We ran r²SCAN on La2Pd3PtGa2 (P3m1) and found that its 400–700 nm absorption cross section per volume of a sphere in water in the small-particle limit is 22 μm²/μm³ and its 700–1350 nm absorption cross section per volume of a sphere in water in the small-particle limit is 6.3 μm²/μm³. We ran r²SCAN on Sc3Hf2NbN6 (C2/m) and found that its C46 is 20.7 GPa.